{"formula": "ScPtAgAl", "sg": "F-43m", "xc": "DFT-PBEsol", "atomic volume [Å^3/atom]": 16.4}
{"formula": "BaZrPbO5", "sg": "C2/c", "xc": "DFT (r2SCAN)", "atomic volume [Å^3/atom]": 16.7}
{"formula": "Mg3HgZnS5", "sg": "R3m", "xc": "hybrid DFT (HSE06)", "ρ [g/cc]": 3.647, "average nearest-neighbor distance [angstrom]": 2.431, "lattice constant a [angstrom]": 4.005, "c-axis lattice parameter [angstrom]": 49.08, "⟨d⟩ from the Mg site to its 4 NNs [angstrom]": 2.446}
{"formula": "Cu2SnZnO4", "sg": "P2/m", "case": "pressure: 16 GPa", "xc": "DFT-PBEsol", "atomic volume [Å^3/atom]": 11.2}